crystal; space group; theory; result; experiment
Hf2W3C5; P63/mmc; r2SCAN; "mass density 14.47 g/cm³; E_hull (compound itself excluded from the hull) 80 meV/atom; E_coh 7.93 eV per atom; total DOS at the Fermi energy 0.10 per eV per atom"; -
CsPd2Sb; Pmmn; r²SCAN+rVV10; "mass density 6.74 g/cm³; E_hull (compound itself excluded from the hull) 1 meV/atom; E_coh 3.58 eV per atom; total DOS at the Fermi energy 0.49 per eV per atom"; -
Zr3Pd6In; P4/mmm; r2SCAN; "mass density 9.71 g/cm³; E_coh 5.15 eV per atom; total DOS at the Fermi energy 0.685 per eV per atom"; -
Hf₁₆Ta₄TlC₁₆Sb₈; R3m; r²SCAN+rVV10; "mass density 10.71 g/cm³; E_hull (compound itself excluded from the hull) 37 meV/atom; E_coh 7.26 eV per atom; total DOS at the Fermi energy 0.30 per eV per atom"; -
Sc₁₆Ge₁₁Te; P4̄; r2SCAN; "mass density 4.79 g/cm³; E_hull (compound itself excluded from the hull) 32 meV/atom; E_coh 4.84 eV per atom; total DOS at the Fermi energy 0.61 per eV per atom"; -
Ni₂IrPt₂; P6₃/mmc; r2SCAN; "mass density 17.16 g/cm³; E_hull (compound itself excluded from the hull) 53 meV/atom; E_coh 5.61 eV per atom; total DOS at the Fermi energy 0.66 per eV per atom"; -
Pd₂CuGa; P4/mmm; r2SCAN; "mass density 10.45 g/cm³; E_hull (compound itself excluded from the hull) 17 meV/atom; E_coh 4.21 eV per atom; total DOS at the Fermi energy 0.18 per eV per atom"; -
ordered Hf₀.₂₅Ti₀.₇₅N; Cmmm; r2SCAN; "mass density 7.80 g/cm³; E_hull (compound itself excluded from the hull) 31 meV/atom; E_coh 6.85 eV per atom; total DOS at the Fermi energy 0.41 per eV per atom"; -
Hf3Zr5N2; Ibam; r2SCAN; "mass density 9.02 g/cm³; E_hull (compound itself excluded from the hull) 110 meV/atom; E_coh 6.44 eV per atom; total DOS at the Fermi energy 0.83 per eV per atom"; -
Sr₃As₈Te₃; Pmn2₁; r²SCAN+rVV10; "mass density 5.05 g/cm³; E_hull (compound itself excluded from the hull) 32 meV/atom; E_coh 3.54 eV per atom"; -
Al₃BC₃; P6₃/mmc; r2SCAN; "mass density 2.67 g/cm³; E_hull (compound itself excluded from the hull) 6 meV/atom; E_coh 5.90 eV per atom"; Al3BC3 (phase not stated): density 2.58 g/cm³ (ceramic)
Sr15Cu32MgO32; P-4m2; B3LYP; "mass density 5.28 g/cm³; E_hull (compound itself excluded from the hull) 23 meV/atom"; -
W₂RuN; P6̄m2; r2SCAN; "mass density 16.06 g/cm³; E_hull (compound itself excluded from the hull) -16 meV/atom; E_coh 7.03 eV per atom; total DOS at the Fermi energy 0.45 per eV per atom"; -
TmCuO₂; P6₃/mmc; HSE06; "mass density 7.49 g/cm³; E_hull (compound itself excluded from the hull) -10 meV/atom"; -
MgAu₂GeS₄; I4̄2m; r2SCAN; "mass density 5.84 g/cm³; E_hull (compound itself excluded from the hull) 174 meV/atom; E_coh 3.49 eV per atom"; -
MoO3·H2O; P-1; r2SCAN; "mass density 3.39 g/cm³; E_hull (compound itself excluded from the hull) 19 meV/atom; E_coh 4.71 eV per atom"; density 3.4 g/cm³ (triclinic)
Re₅CoN₂; Pmm2; r2SCAN; "mass density 17.95 g/cm³; E_coh 6.46 eV per atom; total DOS at the Fermi energy 0.413 per eV per atom"; -
YCuSi; P63/mmc; r2SCAN; "mass density 5.37 g/cm³; E_hull (compound itself excluded from the hull) -66 meV/atom; E_coh 4.96 eV per atom; total DOS at the Fermi energy 0.41 per eV per atom"; -
RbKLi₂O₂; C2/m; r²SCAN+rVV10; "mass density 3.11 g/cm³; E_hull (compound itself excluded from the hull) 7 meV/atom; E_coh 3.36 eV per atom"; -
AuGa₆Br₆Cl₅; P1; rev-vdW-DF2; mass density 4.08 g/cm³; -
Cs₂ZrW₃O₁₂; P4₃32; r2SCAN; "mass density 6.41 g/cm³; E_hull (compound itself excluded from the hull) 6 meV/atom; E_coh 6.24 eV per atom"; -
ThW2SiC; Cmcm; r2SCAN; "mass density 12.59 g/cm³; E_hull (compound itself excluded from the hull) -36 meV/atom; E_coh 7.26 eV per atom; total DOS at the Fermi energy 0.36 per eV per atom"; -
LiTaAl₂; P4/mmm; r2SCAN; "mass density 6.56 g/cm³; E_hull (compound itself excluded from the hull) 85 meV/atom; E_coh 4.37 eV per atom; total DOS at the Fermi energy 0.27 per eV per atom"; -
Ta₆W₇InSb₂; P4/mmm; r2SCAN; "mass density 15.20 g/cm³; E_coh 7.00 eV per atom; total DOS at the Fermi energy 0.449 per eV per atom"; -
Ca₂DyTaO₆; R3; r2SCAN; "mass density 6.32 g/cm³; E_hull (compound itself excluded from the hull) 17 meV/atom"; -
CsRbCu2TiSnO6; P21/m; r²SCAN+rVV10; "mass density 4.66 g/cm³; E_hull (compound itself excluded from the hull) 123 meV/atom; E_coh 4.78 eV per atom"; -
NdBCTe; Cmce; r²SCAN+rVV10; "mass density 6.53 g/cm³; total DOS at the Fermi energy 0.072 per eV per atom"; -
Mn₅As₄; P4̄3m; r2SCAN; "mass density 4.83 g/cm³; E_hull (compound itself excluded from the hull) 123 meV/atom; E_coh 3.38 eV per atom; total DOS at the Fermi energy 0.34 per eV per atom"; -
Ac₂ScN₃; C2/c; r2SCAN; "mass density 8.02 g/cm³; E_hull (compound itself excluded from the hull) 86 meV/atom; E_coh 5.74 eV per atom"; -
Ga₄As₂O₉; P4̄n2; r2SCAN; "mass density 5.28 g/cm³; E_coh 4.60 eV per atom"; -
Ba₄SrO(O₂)₄; I4/mmm; r2SCAN; "mass density 5.51 g/cm³; E_coh 4.72 eV per atom"; -
Zn₃Mo₂O₉; P2₁/m; r2SCAN; "mass density 4.31 g/cm³; E_hull (compound itself excluded from the hull) 8 meV/atom; E_coh 4.87 eV per atom"; -